First-principles data

Formula & Space group & System & Method & Remark & Result \\
\hline
K$_{2}$O$_{3}$S & P$\bar{3}$m1, #164 & $\mathrm{Cl_{O}}$ defect, 1 in 18 & HSE12 & - & theoretical gap between the highest occupied and lowest unoccupied levels 3.087 eV; total magnetic moment per cell 1 Bohr magnetons; largest single-site spin moment (m$_{max}$) 0.189 Bohr magnetons \\
Ga$_{5}$In$_{2}$Sb$_{7}$ & R3m, #160 & $\mathrm{V_{Ga}}^{0}$ defect (site 4 of 5), 42-atom cell & HISS & - & theoretical gap between the highest occupied and lowest unoccupied levels 0.000 eV \\
CdCl$_{6}$CsV & P312, #149 & - & DFT (LDA) & - & theoretical gap between the highest occupied and lowest unoccupied levels 0.000 eV \\
Mg$_{2}$O$_{4}$Si & Fd$\bar{3}$m, #227 & $\mathrm{Ir_{Mg}}$ defect, 1 in 8 & hybrid DFT (HSE06) & - & theoretical gap between the highest occupied and lowest unoccupied levels 1.325 eV; total magnetic moment per cell 1 Bohr magnetons; largest single-site spin moment (m$_{max}$) 0.685 Bohr magnetons \\
Ca3NbN3 & Cmcm & O substituting for N (6-fold site), 1 in 12 & hybrid DFT (HSE06) & - & theoretical gap between the highest occupied and lowest unoccupied levels 0.000 eV \\
In$_{2}$SSe$_{2}$ & - & $\mathrm{As_{Se}}$ defect (site 1 of 2) in a sheet, 1 in 8 & DFT-PBEsol & - & theoretical gap between the highest occupied and lowest unoccupied levels 0.253 eV \\
Ge$_{2}$Si$_{4}$Sn & Cm, #8 & $\mathrm{Ga_{Sn}}$ defect (next to 4 Si), 1 in 6 & DFT (LDA) & - & theoretical gap between the highest occupied and lowest unoccupied levels 0.000 eV \\
LaO$_{5}$SiY & Pc, #7 & $\mathrm{Sb_{Si}}$ defect (site 1 of 2), 1 in 4 & HISS & - & theoretical gap between the highest occupied and lowest unoccupied levels 2.288 eV; total magnetic moment per cell 1 Bohr magnetons; largest single-site spin moment (m$_{max}$) 0.219 Bohr magnetons \\
Cu$_{3}$Mo$_{2}$O$_{9}$ & P$\bar{1}$, #2 & - & LDA+U & - & theoretical gap between the highest occupied and lowest unoccupied levels 0.000 eV \\
AlBiCd$_{2}$O$_{6}$ & R3, #146 & - & evGW0@r²SCAN & - & theoretical gap between the highest occupied and lowest unoccupied levels 1.933 eV \\
Ga$_{4}$In$_{4}$Se$_{5}$Te$_{3}$ & Pm, #6 & $\mathrm{Sb_{Te}}$ defect (site 3 of 3), 1 in 6 & r²SCAN+rVV10 & - & theoretical gap between the highest occupied and lowest unoccupied levels 0.000 eV \\
H$_{6}$KRuY & F$\bar{4}$3m, #216 & $\mathrm{Y_{Ru}}^{0}$ defect, 72-atom cell & vdW-DF-C09 & - & theoretical gap between the highest occupied and lowest unoccupied levels 0.583 eV \\
In3Ga4Sb7 & I-4m2 & - & DFT (r2SCAN) & - & theoretical gap between the highest occupied and lowest unoccupied levels 0.110 eV \\
chalcopyrite As$_{2}$GeZn & - & $\mathrm{Mn_{Ge}}$ defect, 1 in 8 & DFT (r2SCAN) & - & theoretical gap between the highest occupied and lowest unoccupied levels 0.000 eV \\
As$_{2}$In$_{7}$P$_{2}$Sb$_{3}$ & I$\bar{4}$m2, #119 & $\mathrm{Bi_{Sb}}$ defect (site 1 of 2), 1 in 6 & hybrid DFT (HSE06) & - & theoretical gap between the highest occupied and lowest unoccupied levels 0.154 eV \\
C$_{4}$Si$_{3}$Ti & P3m1, #156 & vanadium substituting for Ti (site 1 of 2), 25% V & hybrid DFT (HSE06) & - & theoretical gap between the highest occupied and lowest unoccupied levels 0.000 eV; total magnetic moment per cell 1 Bohr magnetons; largest single-site spin moment (m$_{max}$) 0.810 Bohr magnetons \\
La$_{7}$Rh$_{3}$ & P6$_{3}$mc, #186 & $\mathrm{Y_{La}}$ defect (site 2 of 3), 1 in 28 & hybrid DFT (HSE06) & - & theoretical gap between the highest occupied and lowest unoccupied levels 0.000 eV \\
Cl$_{4}$Cs$_{2}$F$_{2}$Se & I4/mmm, #139 & $\mathrm{Cl_{i}}^{0}$ defect, 36-atom cell & DFT (LDA) & - & theoretical gap between the highest occupied and lowest unoccupied levels 0.000 eV \\
Br$_{6}$GaRb & P1, #1 & $\mathrm{Te_{Br}}$ defect (site 3 of 6), 1 in 18 & hybrid DFT (HSE06) & - & theoretical gap between the highest occupied and lowest unoccupied levels 1.323 eV; total magnetic moment per cell 1 Bohr magnetons; largest single-site spin moment (m$_{max}$) 0.442 Bohr magnetons \\
BiCdCl$_{6}$K & P312, #149 & $\mathrm{F_{i}}^{0}$ defect, 27-atom cell & DD-r²SCANH & - & theoretical gap between the highest occupied and lowest unoccupied levels 4.152 eV; total magnetic moment per cell 1 Bohr magnetons; largest single-site spin moment (m$_{max}$) 0.419 Bohr magnetons \\
chalcopyrite AgGaSe2 & I-42d & Pd substituting for Ag, 1 in 10 & DFT-PBEsol & doubtful: the moment doesn't fit the electron count, so bands are partly filled on this k-mesh & theoretical gap between the highest occupied and lowest unoccupied levels 0.000 eV \\
GaIn$_{5}$Sb$_{6}$ & P2, #3 & $\mathrm{Ga_{In}}^{0}$ defect (site 3 of 3), 24-atom cell & hybrid DFT (HSE06) & - & theoretical gap between the highest occupied and lowest unoccupied levels 0.160 eV \\
BiBr & P$\bar{1}$, #2 & $\mathrm{Sn_{Bi}}$ defect (site 1 of 4), 1 in 16 & PBEsol+D3(BJ) & doubtful: it relaxed to a cell whose proportions differ from the given one's by over 8% & theoretical gap between the highest occupied and lowest unoccupied levels 0.000 eV \\
Si5GeSn4 & C2 & - & DFT (r2SCAN) & - & theoretical gap between the highest occupied and lowest unoccupied levels 0.193 eV \\
Hf$_{4}$SSe$_{7}$ & Pm, #6 & $\mathrm{Nb_{Hf}}$ defect (site 3 of 4), 1 in 8 & HISS & - & theoretical gap between the highest occupied and lowest unoccupied levels 0.000 eV \\
Hg$_{4}$SSe$_{2}$Te & P1, #1 & $\mathrm{V_{Hg}}^{0}$ defect (next to 1 S, 1 Se and 2 Te), 32-atom cell & DFT (r2SCAN) & - & theoretical gap between the highest occupied and lowest unoccupied levels 0.000 eV \\
As$_{3}$Ga$_{4}$P & Cm, #8 & $\mathrm{As_{Ga}}^{0}$ defect (site 1 of 8), 32-atom cell & hybrid DFT (HSE06) & - & theoretical gap between the highest occupied and lowest unoccupied levels 0.197 eV \\
Ba4OBr6 & P63mc & Cs substituting for Ba (10-fold site), 1 in 16 & DD-r²SCANH & - & theoretical gap between the highest occupied and lowest unoccupied levels 3.940 eV; total magnetic moment per cell 1 Bohr magnetons; largest single-site spin moment (m$_{max}$) 0.940 Bohr magnetons \\
Ge$_{7}$Se$_{7}$SnTe & Pmm2, #25 & $\mathrm{V_{Ge}}^{0}$ defect (site 1 of 5), 32-atom cell & r²SCAN+SOC & - & theoretical gap between the highest occupied and lowest unoccupied levels 0.000 eV \\
AlAs$_{4}$GaIn$_{2}$ & P$\bar{4}$m2, #115 & - & optB86b-vdW & - & theoretical gap between the highest occupied and lowest unoccupied levels 0.191 eV \\
Mo$_{3}$S$_{4}$Se$_{4}$W & Imm2, #44 & $\mathrm{As_{S}}$ defect (next to 2 Mo and 1 W), 12.5% As & hybrid DFT (HSE06) & - & theoretical gap between the highest occupied and lowest unoccupied levels 0.000 eV \\
CuAu-ordered CuInS$_{2}$ & - & $\mathrm{Ge_{S}}$ defect, 1 in 16 & DFT-PBEsol & - & theoretical gap between the highest occupied and lowest unoccupied levels 0.000 eV \\